Calculated properties

α-cristobalite SiO2(101) with 4.9 Q³ silanols/nm², N atom (in C6H20HfLaN3O2; bonded to 2 C, Hf and La) of the adsorbed product of the step La-O-H* + Hf(NMe2)4 → La-O-Hf(NMe2)3* + HNMe2 (earlier: LaCp3 binds at O-H and loses Cp as CpH, then H2O replaces the grafted group's Cp with OH, releasing CpH (twice)), coverage = 0.61/nm2 by r2SCAN ΔSCF on r2SCAN+rVV10 geometries (remark: not checked against measurements; the product may have lower forms) => N 1s binding energy shift relative to N bonded to 2 C and one Hf in gas-phase TDMAH 0.87 eV, initial-state component of the N 1s XPS chemical shift with respect to N bonded to 2 C and Hf in gaseous tetrakis(dimethylamido)hafnium 1.39 eV, core-hole screening contribution to the N 1s core-level shift with respect to N bound to 2 C and Hf in gas-phase TDMAH -0.52 eV